Within DFT (PBEsol), MgCu$_2$SiSe$_4$ (I$\bar{4}$2m) is found to have a θ$_D$ from the mean sound velocity of 268.5 K.
Pb$_4$GaVO$_8$ (Cmmm) (under 2 GPa) was studied in hybrid DFT (HSE06), where its volume per atom equals 13.4 Å3/atom.
MgPb$_4$S$_5$ (R$\bar{3}$m) (uniaxially strained by -1% along [11$\bar{2}$0]) was studied in hybrid DFT (HSE06), where its volume per atom equals 24.6 Å3/atom.
NiAu6 (R-3m) was studied in DFT (r2SCAN), where its average DOS within approximately ±0.2 eV of the Fermi level equals 0.397 states/eV per atom.
Within PET-OMat-S (machine-learned potential), CrCu4Rh2Pd (P-4m2) (remark: without LO-TO splitting) is found to have a highest-frequency Γ mode without LO–TO splitting of 259 cm⁻¹.
Within r²SCAN+rVV10, iodine trichloride (P$\bar{1}$) (under 1 GPa) is found to have a calculated smallest direct gap of 1.960 eV.
Within DFT (r2SCAN), RuNi6Pd2 (Immm) is found to have a DOS spin polarization near E$_F$ of -61.53 %.
Within DFT (r2SCAN), Sc$_2$SnSe (Cmcm) is found to have an E$_{form}$ of -1.24 eV per atom.
Y3VO6 (R3) was studied in r²SCAN+D3(BJ)-ATM (remark: doubtful: the run may have ended in a false, metastable or unconverged electronic or spin state), where its average DOS within approximately ±0.2 eV of the Fermi level equals 0.534 states/eV per atom and its DOS spin polarization near E$_F$ equals 100 %.
Within rVV10, C8H32N4O16P4 (I-4) is found to have a conduction-band effective mass of 1.02 m₀.
BaMg$_2$AgSi (I4mm) ((001) plane strained biaxially by +3%) was studied in DFT (PBEsol) (remark: doubtful: the average over energy may be far from the value at the Fermi level itself, and can even change the other way), where its average DOS within approximately ±0.2 eV of the Fermi level equals 0.451 states/eV per atom.
Pt$_2$SnSi$_2$ (P6$_3$/mmc) was studied in DFT (r2SCAN), where its E$_{form}$ equals -0.58 eV per atom.
Co3RuNi4Si4 (Cc) was studied in hybrid DFT (HSE06) (remark: doubtful: it includes the strain energy of another functional's geometry), where its E$_{form}$ equals -0.33 eV per atom.
La$_3$Ni$_2$C$_6$ (I4/mmm) was studied in DFT (PBEsol), where its E$_{form}$ equals 0.76 eV per atom.
Ba$_2$LaTaO$_6$ (C2/m) (uniaxially strained by -1% along [100]) was studied in DFT (PBEsol), where its volume per atom equals 15.8 Å3/atom.
Within rSCAN, TiMo$_2$S$_8$ (P$\bar{3}$m1) is found to have a calculated smallest direct gap of 0.409 eV.
Mg$_2$CdZn$_4$O$_7$ (R3m) (uniaxially strained by -4.5% along [0001]) was studied in MACE-MPA-0 (machine-learned potential), where its volume per atom equals 12.7 Å3/atom.
Within PET-OMat-S+D3(BJ) (machine-learned potential), Ti$_2$Sn$_2$S$_5$Se$_3$ (P3m1) is found to have a bulk modulus B of 41 GPa.
Within MACE-MPA-0 (machine-learned potential), La3Sn4Ge2 (C2/m) (remark: without LO-TO splitting) is found to have a highest-frequency Γ mode without LO–TO splitting of 146 cm⁻¹.
Cr$_3$AgO$_8$ (C2/m) was studied in AM05, where its volume per atom equals 13.4 Å3/atom.
Cs$_4$TaNb$_3$N$_8$ (P$\bar{4}$) was studied in DFT (r2SCAN), where its hole effective mass (harmonic mean over directions) equals 0.642 m₀ and its median energy of optical transitions equals 4.936 eV.
Within rev-vdW-DF2, Ag$_2$MoTe$_4$ (I$\bar{4}$2m) (remark: doubtful: the gap is so narrow that the bands may be inverted) is found to have a hole effective mass (harmonic mean over directions) of 0.504 m₀.
WV3S2Se6 (P3m1) (on the lattice of WMo3S2Se6) was studied in hybrid DFT (HSE06), where its net magnetic moment μ equals 0.25 Bohr magnetons per atom.
In$_7$Te (Fm$\bar{3}$m) (uniaxially strained by -0.75% along [110]) was studied in DFT (r2SCAN) (remark: doubtful: the k-mesh, or the interpolation on it, may be too coarse), where its volume per atom equals 27.7 Å3/atom.